the gas-phase reaction VH4 + NH3 → VH3(NH2) + H2 was studied in ωB97M(2)//PBE0-D3(BJ) (remark: not checked against measurements), where its reaction enthalpy ΔH_r at T = 298 K equals -145.0 kJ/mol. Within r2SCAN meta-GGA, an O atom (bonded to 4 In; 3.60 Å from the defect) at interstitial H (charge -1; as a hydroxyl; nearest metals Zn at 2.6 Å, In at 2.7 Å, In at 2.8 Å, Zn at 2.9 Å and Zn at 2.9 Å) in a-In-Zn-O (cation ratio In:Zn = 1:3) (remark: such values missed their lab check; a learned potential made the glass; it may ionize in a larger cell; metals trap two of the electrons, and in HSE06 such forms are almost never as stable as charge +1; the sign means little, as η is near 1) is found to have a nuclear quadrupole coupling constant C_Q of ¹⁷O of 3.00 MHz and an EFG asymmetry parameter η of 0.99. Within r2SCAN+rVV10, CF2 adsorbed on 4H-SiC(0001), with one H on each top Si atom (coverage 1.02 per nm², intact) (remark: at best metastable, as a reacted form is lower in r2SCAN+rVV10) is found to have a net Bader charge of the adsorbate of -0.01 e and a ΔE_vac on adsorption of -0.05 eV. The reaction C6H6N* + H2O → aniline + OH* at a full inhibitor layer of aniline (bound by aniline + OH* → C6H6N* + H2O; 3.6 per nm²) on wurtzite-structure (B4) CoO(0001) with 5.7 bridging OH per nm², standing in for the native oxide of cobalt (A = 1.40 nm², P = 10 Pa) was studied in transition-state theory on rev-vdW-DF2//r2SCAN+rVV10 (remark: r2SCAN+rVV10 missed its lab check on layers' densities and losses; includes a rearrangement of the surface; this method nearly closes the oxide's gap), where its E_a(from adsorbed state, 250 °C) in the Arrhenius rate law equals 0.19 eV and its log10 of the first-order rate constant for reaction of the adsorbed species, in s⁻¹, at 250 °C equals 11.3. the gas-phase dissociation AlHMeCl⁻ → AlHMe⁻ + Cl was studied in ωB97M-V//ωB97X-D3(BJ) (remark: not checked against measurements), where its ΔE_diss(0 K) equals 4.65 eV. Within harmonic transition-state theory on rev-vdW-DF2, the reaction CH2CH* → C2H2* + H* on Si-terminated tetragonal MoSi2(112) (remark: this method missed its lab check on barriers; the surface itself rearranges) is found to have a log10 of the forward rate coefficient in s⁻¹ at 200 °C of -1.7, a log10 of the forward rate coefficient in s⁻¹ at 300 °C of 0.6, a log10 of the forward rate coefficient in s⁻¹ at 400 °C of 2.3 and a log10 of the reverse rate constant in s⁻¹ at 300 °C, per site at unit coverages of 0.4. the O penetration TS at CoSi₂(111) (Si-terminated) (2.0 oxygen atoms nm⁻², on the path linking the energetically preferred surface and subsurface (to 2.58 Å depth) positions) was studied in rev-vdW-DF2, where its lower of the two O vibrational frequencies perpendicular to the path (host atoms fixed) equals 370 cm^-1 and its O vibrational frequency (higher of two transverse modes, frozen lattice) equals 640 cm^-1. the PH₃⁺ + W(CO)₅ + 2e⁻ fragmentation channel of gas-phase W(CO)₅(PH₃) under electron impact was studied in PBE0-D3(BJ)//ωB97X-D3(BJ) (remark: not checked against measurements), where its thermochemical threshold at 0 K equals 11.46 eV. An O atom (bonded to 3 In and 1 Zn; 3.35 Å from the defect) at an O vacancy (charge +2; the missing O was bonded to 3 In; nearest metals In at 2.2 Å, In at 2.3 Å, In at 2.6 Å, Ga at 3.3 Å and Zn at 3.7 Å) in reduced-density amorphous InGaZnO₄ (ρ = 4.75 g cm⁻³) was studied in HSE06 on r2SCAN geometries (remark: such values missed their lab check; a learned potential made the glass; includes a lasting rearrangement of the glass), where its nuclear quadrupole coupling constant C_Q of ¹⁷O equals 2.24 MHz. F at the coincidence boundary between Rh (111) and TiN (001) (substituting at the Rh site of greatest compression, areal density one solute per 1.00 nm², 16:11 cell matching, rotation angle 4.3°, TiN in-plane strains of 2.4% and -0.8%) was studied in r2SCAN meta-GGA (remark: not checked against measurements; an idealized interface, with no sites tried inside the TiN), where its energy of the segregated solute minus that of the solute on a substitutional site in bulk Rh equals -0.57 eV. The etch step *NbOCl + *Cl → NbOCl2(g) (the Nb is an adatom, and takes Cl from the terrace) on Nb(110) with its terrace covered by 4.9 Cl per nm² (periodic surface cell, 1.23 nm² in area) was studied in r2SCAN+rVV10 (remark: not checked against measurements; the open-shell product is less sure), where its overall reaction energy to the desorbed products equals 5.36 eV, its energy change on desorption of the gaseous product equals 4.94 eV and its desorption energy of the gaseous product relative to its most stable adsorbed state found equals 5.16 eV. Within rev-vdW-DF2, the surface step CH₃CH* + O* → CH₂CH* + OH* on the (0001) face of cobalt is found to have a carbon-hydrogen distance in the activated complex (bond being broken) of 1.47 Å, a TS H···O distance (bond formation) of 1.26 Å, a magnitude of the TS imaginary frequency with the slab atoms held fixed of 1558 cm^-1, a net Bader charge on the adsorbate in the activated complex of -1.22 e and a change in forward activation energy on including zero-point energy of -0.16 eV.